DFT results

1. tetragonal Al2 Hf1 Ti2 in #127, (100) facet, 3.7 Å thick film: r2SCAN DOS within ~0.2 eV of EF 1.246 states/eV per atom
2. Pt2PdGe in Fmmm, neutral Pt vacancy (13-fold site), 32-atom cell, from the pure elements: PET-MAD-S 1.6 (machine-learned potential) energy of formation 0.82 eV
3. monoclinic Pb1 Sn4 Te5 in #12: HSE06 calculated max. energy gap near EF 0.410 eV, calculated gap between the highest occupied and lowest unoccupied levels 0.410 eV
4. monoclinic Al4 Ge1 N6 Zn1 in #8, neutral zinc antisite on the aluminum site (Zn(Al)) (site 2 of 2), 36-atom supercell, referenced to the pure elements: PBEsol energy of formation 4.34 eV